{"formula": "Be₁₀O₇N₂", "sg": "P3m1, trigonal", "case": "(11-20) slab", "xc": "DFT (r2SCAN)", "ionization energy [eV]": 5.25}
{"formula": "Zn₂NI", "sg": "Pbca, orthorhombic", "case": "(102) slab", "xc": "r2SCAN+rVV10", "ionization energy [eV]": 5.50}
{"formula": "Si₂Te₃", "sg": "C2/c, monoclinic", "case": "(100) slab", "xc": "DFT (r2SCAN)", "ionization energy [eV]": 5.30}
{"formula": "LiCdTiNbO6", "sg": "Pc", "case": "(010) surface", "xc": "DFT (r2SCAN)", "ionization energy [eV]": 6.79}
{"formula": "PbSiF6", "sg": "P2/c", "case": "(10-2) surface", "xc": "r2SCAN+rVV10", "ionization energy [eV]": 9.35}
{"formula": "Li₄PbTe₃", "sg": "R-3m, rhombohedral", "case": "(10-14) slab", "xc": "r2SCAN+rVV10", "ionization energy [eV]": 4.76}
{"formula": "Na₄CaBi₂", "sg": "I-42d, tetragonal", "case": "(102) slab", "xc": "r2SCAN+rVV10", "ionization energy [eV]": 3.42}
{"formula": "Gd₃GaO₆", "sg": "Cmc2₁, orthorhombic", "case": "(110) slab", "xc": "DFT (r2SCAN)", "ionization energy [eV]": 5.36}
{"formula": "FeNbO₄", "sg": "Pmmn, orthorhombic", "case": "(010) slab", "xc": "r2SCAN+U", "ionization energy [eV]": 7.60}
{"formula": "TeSe₂O₆", "sg": "Pa-3, cubic", "case": "(111) slab", "xc": "r2SCAN+rVV10", "ionization energy [eV]": 5.44}
{"formula": "AgBiO₂", "sg": "R-3m, rhombohedral", "case": "(01-12) slab", "xc": "r2SCAN+rVV10", "ionization energy [eV]": 4.43}
{"formula": "Cs₂AuH₂I", "sg": "P4/mmm, tetragonal", "case": "(110) slab", "xc": "r2SCAN+rVV10", "ionization energy [eV]": 5.02}
{"formula": "3R-CuGaO₂", "case": "(01-12) slab", "xc": "DFT (r2SCAN)", "ionization energy [eV]": 4.91}
{"formula": "ZnAlON", "sg": "Pmc2₁, orthorhombic", "case": "(010) slab", "xc": "DFT (r2SCAN)", "ionization energy [eV]": 5.73}
{"formula": "SrIr₂O₄", "sg": "P2₁/m, monoclinic", "case": "(101) slab", "xc": "DFT (r2SCAN)", "ionization energy [eV]": 3.97}
{"formula": "YPSe₄", "sg": "P-1, triclinic", "case": "(001) slab", "xc": "r2SCAN+rVV10", "ionization energy [eV]": 6.17}
{"formula": "RbSnF₃", "sg": "Pnma, orthorhombic", "case": "(001) slab", "xc": "DFT (r2SCAN)", "ionization energy [eV]": 5.98}
{"formula": "SnONH", "sg": "P2₁/m, monoclinic", "case": "(001) slab", "xc": "r2SCAN+rVV10", "ionization energy [eV]": 5.68}
{"formula": "NaCa2Y2AsS4", "sg": "C2/m", "case": "(31-2) surface", "xc": "r2SCAN+rVV10", "ionization energy [eV]": 4.62}
{"formula": "BaPt(CN)₄", "sg": "P4/mcc, tetragonal", "case": "(101) slab", "xc": "r2SCAN+rVV10", "ionization energy [eV]": 6.43}
{"formula": "Sb₃AsO₆", "sg": "P2₁, monoclinic", "case": "(100) slab", "xc": "r2SCAN+rVV10", "ionization energy [eV]": 5.66}
{"formula": "Zn3Ga3N5", "sg": "P2/m", "case": "(001) surface", "xc": "DFT (r2SCAN)", "ionization energy [eV]": 2.98}
{"formula": "Tl2Sb2O(AsO4)2", "sg": "P21/c", "case": "(010) surface", "xc": "DFT (r2SCAN)", "ionization energy [eV]": 5.97}
{"formula": "ScIn3Ti2Se10", "sg": "C2/m", "case": "(001) surface", "xc": "r2SCAN+rVV10", "ionization energy [eV]": 5.28}